Calculated properties

| Formula | Space group | System | Theory | Remark | Result |
|---|---|---|---|---|---|
| the reaction Ni(iPr-amd)* → Ni* + iPr-amd* on Ni/Si-terminated NiSi(010) (axes b < a < c) | - | iPr-amd: N,N'-diisopropylacetamidinate | harmonic transition-state theory on r2SCAN+rVV10//rev-vdW-DF2 | the same calculation in rev-vdW-DF2 missed its lab check on barriers | log₁₀ of the forward rate constant kf (s⁻¹) at 200 °C 1.3; log₁₀ of the forward rate constant kf (s⁻¹) at 300 °C 3.3; log₁₀ of the forward rate constant kf (s⁻¹) at 400 °C 4.7; log10 of the reverse reaction rate per site in s⁻¹ at unit coverages and 300 °C 2.3 |
| 4H-SiC | P63mc | germanium on the silicon site adjacent to germanium on the silicon site, 4H polytype, charge 0, on the Si site with 4 C at 1.89 to 1.90 Å, atom: Ge with 4 C at 1.95 to 1.97 Å, part of the defect | DFT (r2SCAN) | - | QTAIM atomic charge of Ge in the ground state 1.50 e |
| α-cristobalite SiO2(101) with single silanols (one OH per surface Si) at 4.9 per nm² | - | reaction O-GeMe3* + O3 → O-GeMe2(OOOMe)* (oxidant's insertion; following O-H* + GeMe4 → O-GeMe3* + CH4; the grafted Ge is bonded to one O of the surface), periodic surface cell, 1.63 nm² | rev-vdW-DF2//r2SCAN+rVV10 | not checked against measurements; one determinant describes ozone poorly | Ea (relative to the adsorbed state) 0.95 eV; ETS relative to separated reactants 0.72 eV; reverse reaction barrier 2.95 eV; overall energy barrier (largest rise from any state to a later one) 0.95 eV |
| Si(001)-2×1 with all other surface sites capped by H | - | band of the antisymmetric Ge-H stretch of GeH2 bonded to Ge and Si (one mode per cell) at the reacting site after the step Ge2H6(g) → Ge2H5* + H* (at the two atoms of one dimer (bare Si and bare Si)), supercell cross-section 2.4 nm² | DFT (PBEsol) | not checked against measurements; the product may have lower forms | IR intensity per cell with the field normal to the surface 4.9 km/mol |
| cubic Y2O3 | - | tin on the yttrium site, Y site surrounded by 6 O atoms averaging 2.28 Å away, m_tot(q = 0) = 1 μB, m_tot(q = -1) = 0 μB | DD-r2SCAN | one charge is never the lowest (negative U); such values missed their lab check | photoluminescence linewidth at 0 K for recombination of a conduction-band electron with the defect in charge state 0 0.56 eV |
| AlN | - | beryllium on the aluminum site adjacent to zirconium on the aluminum site, charge +1, spin 1/2, about C1 symmetry, nucleus: Al with 4 N at 1.87 to 1.90 Å, 1.89 Å from the atom with the most spin, the lower in isotropic coupling's size of 2 such | PBEsol on HSE06 geometries | the isotropic part lacks core polarization | ²⁷Al Fermi contact coupling A_iso -21.2 MHz; ²⁷Al anisotropic hyperfine constant b (A∥ = a + 2b) 0.76 MHz |
| Si DB with three O nearest neighbours near the Si(001)/SiO2 interface (model #2) | - | 2.6 Å into the amorphous SiO2 from interface 1, total charge 0, reaction: Si• + HCl → Si-Cl + H | HISS | one path at one site in one model; the dangling bond's spin starts on another atom; not checked against measurements | ΔE_rxn (separated reactants → separated products) -0.14 eV |
| hydroxylated monoclinic HfO2(-111), with 2.3 terminal OH and 2.3 bridging OH per nm² | - | C atom (bonded to 3 H and C) of intact adsorbed RuCpEt(CO)2, coverage 0.76 per nm² | HSE06 ΔSCF on r2SCAN+rVV10 geometries | not checked against measurements | core-level C 1s binding-energy shift (relative to C bonded to 3 H and C in gaseous RuCpEt(CO)2) -0.40 eV |
| adsorbed CH2C(O)CHC(CH2)O on Al/Ru-terminated RuAl(110) | - | - | optB88-vdW//rev-vdW-DF2 | the same calculation in rev-vdW-DF2 missed its lab check | formation energy (gas-phase references: CH4, H2O, H2) 4.28 eV |
| BiSbTe3 | P2/m | ruthenium on the bismuth site, chemically ordered alloy, growth conditions giving the lowest formation energy, Δμ(Ru) = -0.92 eV, Δμ(Bi) = -0.44 eV with respect to elemental Ru and Bi | r2SCAN+rVV10 with HSE06 band edges + a hydrogenic model with r2SCAN's band mass | an unsure finite-size correction; not checked against measurements | defect formation energy ΔHD,q (q = 0, EF = EV) 1.77 eV |
| reaction Ir(C2H4)2(Cp)* → Ir(C2H4)2* + (Cp)* on Ir(111) precovered with 1.2 (Cp) per nm² | - | cell cross-section 1.61 nm^2 | harmonic transition-state theory on RPBE//rev-vdW-DF2 | DFT didn't follow the whole path; may be too fast, as any rise to the separated fragments isn't counted; the reactant is unbound in this method, so this means little | log₁₀ of the forward rate constant kf (s⁻¹) at 200 °C -4.2; log₁₀ of the forward rate constant kf (s⁻¹) at 300 °C -1.4; log₁₀ of the forward rate constant kf (s⁻¹) at 400 °C 0.6 |
| layered hexagonal ZnS alloyed with Cd (4.17% of the cation sublattice), flat layers imposed | - | 0 GPa, Zn46Cd2S48 quasirandom supercell, single configuration | HSE06 on r2SCAN+rVV10 geometries | this method missed its lab check | calculated E_gap (counting any defect levels) 2.56 eV |